Crystal & Space group & Case & Functional & Result & lab value \\
\hline
ordered Ga$_{0.8}$Al$_{0.2}$As & I$\bar{4}$, tetragonal & - & DFT-HSE06 & theoretical least direct gap 1.67 eV & Ga0.8Al0.2As (alloy, F-43m): band gap = 1.76 eV (film, low temperature, -400 mV bias, photocurrent onset) \\
Mg$_{3}$CoFeS$_{5}$ & P1, triclinic & - & DFT-r2SCAN & bulk modulus 65 GPa & - \\
As$_{4}$Te$_{4}$ & P2$_{1}$/c, monoclinic & - & r2SCAN+rVV10 & theoretical band gap 0.36 eV & - \\
Ta$_{4}$Nb$_{2}$Fe$_{7}$H$_{3}$ & R32, rhombohedral & - & DFT-r2SCAN & volume 12.4 Å³/atom & - \\
Ca$_{3}$TbAlTi$_{3}$O$_{12}$ & Ia$\bar{3}$, cubic & (100) surface plane & DFT-r2SCAN & surface energy 1.23 J/m2 & - \\
BaHgSnTe$_{4}$ & I222, orthorhombic & - & r2SCAN+rVV10 & theoretical least direct gap 0.60 eV & - \\
La$_{3}$CuO$_{5}$ & P$\bar{1}$, triclinic & - & r2SCAN+rVV10 & density 6.21 g/cm³; energy above competing phases 49 meV/atom; cohesive energy 6.62 eV/atom & - \\
WCu & P$\bar{1}$, triclinic & - & DFT-r2SCAN & density 14.81 g/cm³; energy above competing phases 48 meV/atom; cohesive energy 5.88 eV/atom; states at Fermi level 0.33 per eV per atom & - \\
Y$_{2}$Ge & I2$_{1}$2$_{1}$2$_{1}$, orthorhombic & - & DFT-r2SCAN & largest atomic moment 0.33 μB; magnetisation 0.01 T; size of the spin polarisation at Fermi level 1 %; lead of parallel spins over the best other order -27 meV per magnetic atom & - \\
RbSrBi$_{6}$ & Fm$\bar{3}$m, cubic & - & r2SCAN+rVV10 & energy of formation -0.30 eV/atom & - \\
CaF$_{2}$ (calcium fluoride) & P6/mmm, hexagonal & - & DFT-r2SCAN & theoretical band gap 6.01 eV & CaF2 (fluorite, Fm-3m): band gap = 12.0 eV \\
Mn$_{3}$Ga$_{2}$Si$_{4}$ & Cmcm, orthorhombic & - & DFT-r2SCAN & density 5.94 g/cm³; cohesive energy 3.97 eV/atom; states at Fermi level 0.25 per eV per atom & - \\